DFT results

According to r²SCAN, the (120) surface of CdZnSiO4 [Pnma] has a surface energy of 0.9 J/m².
At the r2SCAN+rVV10 level, HgSn₄Se₄(100) [C2/m, No. 12] shows a surface energy of 0.2 J/m².
According to r²SCAN, A15 Mo₃Ir(100) has a surface energy of 3.0 J/m².
According to r2SCAN+rVV10, the (0001) surface of CsLa2Y2Te5 [P63/mmc] (another cut) has a surface energy of 0.6 J/m².
At the r²SCAN level, the (113) surface of Ni2ZnGe3 [P-4m2] (no spin) shows a surface energy of 1.2 J/m².
According to GGA-PBEsol, Ti₃BN(023) [Cmcm, No. 63] has a surface energy of 2.6 J/m².
According to r²SCAN, Sc₇Pd₃₉BeSn₈Si(010) [Imm2, No. 44] has a surface energy of 1.4 J/m².
At the r2SCAN+rVV10 level, the (001) surface of HgSiI2 [Pmma] shows a surface energy of 0.1 J/m².
According to r²SCAN, TiWFe₂Os₂Al₂(102) [I-42d, No. 122] (no spin) has a surface energy of 3.1 J/m².
According to r²SCAN, TiZnGa₂(001) [P4/mmm, No. 123] has a surface energy of 1.4 J/m².
According to r²SCAN, Sr₁₅PdSn₈O₃₂(001) [Pm, No. 6] has a surface energy of 0.8 J/m².
At the r²SCAN level, Mg₂Zn₃O₅(100) [Pna2₁, No. 33] shows a surface energy of 1.3 J/m².
According to r2SCAN+D4, Sb₃SeS₃(100) [P-1, No. 2] (remark: perhaps lowered by a distortion) has a surface energy of 0.2 J/m².
At the r²SCAN level, the (230) surface of NaMgZnAlTe4 [Pc] shows a surface energy of 0.3 J/m².
According to r²SCAN, Sc₂VRe₃(01-12) [R-3m, No. 166] has a surface energy of 2.8 J/m².
According to GGA-PBEsol, the (-111) surface of V5Se8 [P-1] (remark: perhaps lowered by a distortion) has a surface energy of 0.6 J/m².
According to r²SCAN, Hg₈Cd₇PtO₁₆(10-2) [P2₁/c, No. 14] has a surface energy of 0.5 J/m².
According to r2SCAN+rVV10, TiBe₃(01-18) [R-3m, No. 166] has a surface energy of 2.9 J/m².
At the r²SCAN level, ScFe₄P₂(110) [P4₂/mnm, No. 136] shows a surface energy of 1.8 J/m².
According to r²SCAN, Li₃DyAs₂(0001) [P-3m1, No. 164] (remark: may be polar) has a surface energy of 0.8 J/m².
According to r²SCAN, Nb₂Mo₇C₆O₂N₂(10-13) [P6₃/mmc, No. 194] (remark: perhaps lowered by a distortion) has a surface energy of 3.1 J/m².
At the r2SCAN+rVV10 level, the (110) surface of Pd4Pt4Bi [I4/mmm] shows a surface energy of 1.8 J/m².
At the r2SCAN+D4 level, Ta₃₇Se₃₀(001) [Pm, No. 6] shows a surface energy of 0.2 J/m².
At the r²SCAN level, the (20-3) surface of Eu4ZrN4 [C2/m] shows a surface energy of 0.8 J/m².